Calculations on zinc-blende nickel mononitride with PBEsol yield an elastic stiffness c44 of 49.78 GPa, a Poisson's ratio (Voigt–Reuss–Hill average) of 0.439, a v_L (polycrystal) of 6.693 km/s, a transverse acoustic velocity v_T in polycrystalline form of 2.211 km/s and an elastic-constant Debye temperature T_D of 351.3 K.
Calculations on ordered W0.5Mo0.5Ge0.5Si1.5 (space group Amm2, #38) with HSEsol yield a density of states within about 0.2 eV of the Fermi energy of 0.055 states/eV per atom.